r2SCAN gives Sr$_{2}$AuZn (Amm2) an Au-site V$_{zz}$ of 16.8 ×10²¹ V/m², an Au quadrupolar asymmetry parameter η$_{Q}$ of 0.80, a modulus of the gold nuclear quadrupole coupling e²Qq/h of 222 MHz and an Au NQR frequency ν$_{NQR}$ (highest line) of 122 MHz.

r2SCAN predicts that LaMgAuGa$_{2}$ (Imm2) has an Au-site V$_{zz}$ of 14.3 ×10²¹ V/m², an Au quadrupolar asymmetry parameter η$_{Q}$ of 0.07, a modulus of the gold nuclear quadrupole coupling e²Qq/h of 189 MHz and an Au NQR frequency ν$_{NQR}$ (highest line) of 94.5 MHz.

r2SCAN predicts that Sc2OsZn (P4/mmm) has an Os-site V$_{zz}$ of 18.4 ×10²¹ V/m² and an Os quadrupolar asymmetry parameter η$_{Q}$ of 0.00.

r2SCAN predicts that the tantalum gold nitride Ta3AuN (Cmcm) has an Au-site V$_{zz}$ of 32.9 ×10²¹ V/m², an Au quadrupolar asymmetry parameter η$_{Q}$ of 0.28, a modulus of the gold nuclear quadrupole coupling e²Qq/h of 435 MHz and an Au NQR frequency ν$_{NQR}$ (highest line) of 220 MHz.

r2SCAN predicts that the strontium gold nitride Sr2AuN (R3m) has an Au-site V$_{zz}$ of 7.00 ×10²¹ V/m², an Au quadrupolar asymmetry parameter η$_{Q}$ of 0.00, a modulus of the gold nuclear quadrupole coupling e²Qq/h of 92.6 MHz and an Au NQR frequency ν$_{NQR}$ (highest line) of 46.3 MHz.

r2SCAN gives K2IrF6 (P-3m1) an Ir-site V$_{zz}$ of 44.0 ×10²¹ V/m² and an Ir quadrupolar asymmetry parameter η$_{Q}$ of 0.00.

r2SCAN predicts that Zr$_{6}$IrIn (R-3) has an Ir-site V$_{zz}$ of -5.27 ×10²¹ V/m² and an Ir quadrupolar asymmetry parameter η$_{Q}$ of 0.00.

r2SCAN+rVV10 gives CsNaHgSe$_{2}$ (Cmme) a Hg-site V$_{zz}$ of -70.0 ×10²¹ V/m², a Hg quadrupolar asymmetry parameter η$_{Q}$ of 0.10, a modulus of the mercury nuclear quadrupole coupling e²Qq/h of 655 MHz and a Hg NQR frequency ν$_{NQR}$ (highest line) of 328 MHz.

r2SCAN predicts that Ba$_{12}$PdAu$_{6}$ (R-3) has an Au-site V$_{zz}$ of -14.7 ×10²¹ V/m² and an Au quadrupolar asymmetry parameter η$_{Q}$ of 0.55.

r2SCAN predicts that PtAu$_{2}$Sn$_{2}$Sb$_{2}$ (C2/m) has a Pt-site V$_{zz}$ of -1.50 ×10²¹ V/m², a Pt quadrupolar asymmetry parameter η$_{Q}$ of 0.14, an Au-site V$_{zz}$ of 5.50 ×10²¹ V/m², an Au quadrupolar asymmetry parameter η$_{Q}$ of 0.42, a modulus of the gold nuclear quadrupole coupling e²Qq/h of 72.7 MHz and an Au NQR frequency ν$_{NQR}$ (highest line) of 37.4 MHz.

r2SCAN+U+rVV10 gives CoIrCl$_{6}$ (P1) an Ir-site V$_{zz}$ of 4.66 ×10²¹ V/m² and an Ir quadrupolar asymmetry parameter η$_{Q}$ of 0.68.

r2SCAN predicts that BaNiIrZn (R3m) has an Ir-site V$_{zz}$ of 12.6 ×10²¹ V/m², an Ir quadrupolar asymmetry parameter η$_{Q}$ of 0.00, a modulus of the iridium nuclear quadrupole coupling e²Qq/h of 249 MHz and an Ir NQR frequency ν$_{NQR}$ (highest line) of 124 MHz.

r2SCAN predicts that Zr$_{3}$IrPd$_{2}$ (Cmmm) has an Ir-site V$_{zz}$ of 2.62 ×10²¹ V/m², an Ir quadrupolar asymmetry parameter η$_{Q}$ of 0.67, a modulus of the iridium nuclear quadrupole coupling e²Qq/h of 51.8 MHz and an Ir NQR frequency ν$_{NQR}$ (highest line) of 27.8 MHz.

r2SCAN+rVV10 gives RbLiHgSe$_{2}$ (I-4m2) a Rb-site V$_{zz}$ of 0.065 ×10²¹ V/m², a modulus of the rubidium nuclear quadrupole coupling e²Qq/h of 0.209 MHz and a Rb NQR frequency ν$_{NQR}$ (highest line) of 0.105 MHz.

r2SCAN gives CaAgAu (C2/m) an Au-site V$_{zz}$ of 17.6 ×10²¹ V/m², an Au quadrupolar asymmetry parameter η$_{Q}$ of 0.64, a modulus of the gold nuclear quadrupole coupling e²Qq/h of 233 MHz and an Au NQR frequency ν$_{NQR}$ (highest line) of 124 MHz.

r2SCAN predicts that CaZrIr$_{4}$ (F-43m) has an Ir-site V$_{zz}$ of -21.4 ×10²¹ V/m², an Ir quadrupolar asymmetry parameter η$_{Q}$ of 0.00, a modulus of the iridium nuclear quadrupole coupling e²Qq/h of 423 MHz and an Ir NQR frequency ν$_{NQR}$ (highest line) of 211 MHz.

r2SCAN predicts that LaIrPtAl$_{5}$ (Imm2) has an Ir-site V$_{zz}$ of -0.96 ×10²¹ V/m² and an Ir quadrupolar asymmetry parameter η$_{Q}$ of 0.68.

r2SCAN predicts that Mg$_{4}$PtCu (I422) has a Pt-site V$_{zz}$ of -21.3 ×10²¹ V/m² and a Pt quadrupolar asymmetry parameter η$_{Q}$ of 0.00.

r2SCAN gives Ca$_{8}$Ir$_{2}$Zn (Cm) an Ir-site V$_{zz}$ of -7.23 ×10²¹ V/m², an Ir quadrupolar asymmetry parameter η$_{Q}$ of 0.28, a modulus of the iridium nuclear quadrupole coupling e²Qq/h of 143 MHz and an Ir NQR frequency ν$_{NQR}$ (highest line) of 72.2 MHz.

r2SCAN+rVV10 predicts that Ca2Os2I (P63/mmc) has an Os-site V$_{zz}$ of 8.67 ×10²¹ V/m² and an Os quadrupolar asymmetry parameter η$_{Q}$ of 0.00.

r2SCAN gives HfOs2 (P63/mmc) a Hf-site V$_{zz}$ of 0.23 ×10²¹ V/m², a modulus of the hafnium nuclear quadrupole coupling e²Qq/h of 18.5 MHz and a Hf NQR frequency ν$_{NQR}$ (highest line) of 3.96 MHz.

r2SCAN gives NiPt$_{2}$Zn$_{3}$ (P4/mmm) a Ni-site V$_{zz}$ of 0.03 ×10²¹ V/m², a Pt-site V$_{zz}$ of 16.4 ×10²¹ V/m² and a Pt quadrupolar asymmetry parameter η$_{Q}$ of 0.00.

r2SCAN predicts that Pd$_{2}$PtZn$_{6}$ (C2/c) has a Pt-site V$_{zz}$ of -3.34 ×10²¹ V/m² and a Pt quadrupolar asymmetry parameter η$_{Q}$ of 0.34.

r2SCAN gives NbIr$_{3}$ (P6$_{3}$/mmc) an Ir-site V$_{zz}$ of -10.4 ×10²¹ V/m² and an Ir quadrupolar asymmetry parameter η$_{Q}$ of 0.55.